* cubic LuB12 (space group Fm-3m): DFT-r2SCAN shear modulus G 210 GPa, elastic modulus 481 GPa